Within r2SCAN molecular dynamics, one impact of a neutral 25 eV He atom on bare W(100) (incident along the normal, on a line that passes 0.42 Å from W at the top and 1.76 Å from W 1.5 Å below the top, slab at 0 K) (remark: not checked against measurements; one trajectory, not a mean) is found to have a kinetic energy of the scattered He of 23.54 eV, a reflected He energy as a percentage of its incident energy of 94.2 %, a polar exit angle θf of scattered He, measured from the normal of 53 ° and a scattering angle of reflected He relative to the incident direction of 127 °.